Calculated properties

Crystal  Symmetry  Functional  Result
Br4 Hg1 Li2  Pmn2₁  r2SCAN+rVV10, for one domain at 0 K  magnitude of the longitudinal piezoelectric coefficient d_33 along c 20.1 pC/N
Na1 O3 Rb1 Si1  Cmce  a symmetry test for piezoelectricity  magnitude of the longitudinal piezoelectric coefficient d_33 along c 0.0 pC/N; maximum electromechanical coupling coefficient k_t² 0.0 %; maximum longitudinal piezoelectric strain coefficient 0.0 pC/N; maximum longitudinal piezoelectric constant e_33 0.00 C/m2; highest e31,f of a substrate-clamped film 0.00 C/m2; piezoelectric voltage coefficient g_33 along the direction of its maximum 0 mV m/N
Mg1 N3 Sr1 Ta1  Cc  r2SCAN, for one domain at 0 K  magnitude of the longitudinal piezoelectric coefficient d_33 along c 7.1 pC/N
Sr4OI3Br3  P63mc  r2SCAN, for one domain at 0 K  magnitude of the longitudinal piezoelectric coefficient d_33 along c 1.0 pC/N
Cl6 Cu1 Ho1 Sn1  R3̄  a symmetry test for piezoelectricity  magnitude of the longitudinal piezoelectric coefficient d_33 along c 0.0 pC/N; maximum electromechanical coupling coefficient k_t² 0.0 %; maximum longitudinal piezoelectric strain coefficient 0.0 pC/N; maximum longitudinal piezoelectric constant e_33 0.00 C/m2; highest e31,f of a substrate-clamped film 0.00 C/m2; piezoelectric voltage coefficient g_33 along the direction of its maximum 0 mV m/N
PbB2O3F2  P31m  r2SCAN, for one domain at 0 K  magnitude of the longitudinal piezoelectric coefficient d_33 along c 15.5 pC/N
lithium aluminum disulfide (LiAlS₂)  Pna2₁  r2SCAN+rVV10, for one domain at 0 K  magnitude of the longitudinal piezoelectric coefficient d_33 along c 6.1 pC/N
Ba3 Nd2 O9 Y2  R32  r2SCAN, for one domain at 0 K  magnitude of the longitudinal piezoelectric coefficient d_33 along c 0.0 pC/N
P2 Se6 Sn1 Sr1  P2₁  r2SCAN+rVV10, for one domain at 0 K  magnitude of the longitudinal piezoelectric coefficient d_33 along c 0.0 pC/N
Ho1 K1 O6 Ti2  Pbcm  a symmetry test for piezoelectricity  magnitude of the longitudinal piezoelectric coefficient d_33 along c 0.0 pC/N; maximum electromechanical coupling coefficient k_t² 0.0 %; maximum longitudinal piezoelectric strain coefficient 0.0 pC/N; maximum longitudinal piezoelectric constant e_33 0.00 C/m2; highest e31,f of a substrate-clamped film 0.00 C/m2; piezoelectric voltage coefficient g_33 along the direction of its maximum 0 mV m/N
zirconyl sulfate (ZrO(SO₄))  I4̄m2  r2SCAN, for one domain at 0 K  magnitude of the longitudinal piezoelectric coefficient d_33 along c 0.0 pC/N
zinc cyanamide (ZnCN₂)  I4̄2d  r2SCAN+rVV10, for one domain at 0 K  magnitude of the longitudinal piezoelectric coefficient d_33 along c 0.0 pC/N
CsV3O6(SeO3)(TeO3)  P63  r2SCAN, for one domain at 0 K  magnitude of the longitudinal piezoelectric coefficient d_33 along c 5.7 pC/N
alpha-B2O3  P3121  r2SCAN, for one domain at 0 K  magnitude of the longitudinal piezoelectric coefficient d_33 along c 0.0 pC/N
Br3 Li1 Sr1  R3c  r2SCAN, for one domain at 0 K  magnitude of the longitudinal piezoelectric coefficient d_33 along c 29.5 pC/N
Cl5 Cs1 Li2 Na2  Amm2  r2SCAN, for one domain at 0 K  magnitude of the longitudinal piezoelectric coefficient d_33 along c 37.4 pC/N
Bi1 Mo1 O6 Sc1  Pca2₁  r2SCAN, for one domain at 0 K  magnitude of the longitudinal piezoelectric coefficient d_33 along c 3.8 pC/N
RaSiO3  Cmc21  r2SCAN, for one domain at 0 K  magnitude of the longitudinal piezoelectric coefficient d_33 along c 1.5 pC/N
Ba3HBr5  Amm2  r2SCAN+rVV10, for one domain at 0 K  magnitude of the longitudinal piezoelectric coefficient d_33 along c 12.0 pC/N
F1 H1 Li2  Pmc2₁  r2SCAN, for one domain at 0 K  magnitude of the longitudinal piezoelectric coefficient d_33 along c 45.3 pC/N
Ce5 O13 Sm2  R3m  r2SCAN, for one domain at 0 K  magnitude of the longitudinal piezoelectric coefficient d_33 along c 1.3 pC/N
sodium hydride (NaH)  F4̄3m  r2SCAN, for one domain at 0 K  magnitude of the longitudinal piezoelectric coefficient d_33 along c 0.0 pC/N
KLaBi2O6  R3  r2SCAN, for one domain at 0 K  magnitude of the longitudinal piezoelectric coefficient d_33 along c 28.8 pC/N
Ca1 Ge1 N2  I4̄2d  r2SCAN, for one domain at 0 K  magnitude of the longitudinal piezoelectric coefficient d_33 along c 0.0 pC/N